DFT results

When trigonal Mg2Ga2Te2S3 (#164) (at 300 K) is calculated with r2SCAN+rVV10, the lattice thermal conductivity within one 100 nm grain (a) is 3.9 W/(m K), the lattice thermal conductivity within one 100 nm grain (b) is 3.9 W/(m K) and the lattice thermal conductivity within one 100 nm grain (c) is 0.49 W/(m K).
We ran DFT-r2SCAN on rhombohedral Hf2ZrN2 (#166) and found that its resistivity at 300 K (a) is 44 μΩ cm and its resistivity at 300 K (c) is 22 μΩ cm.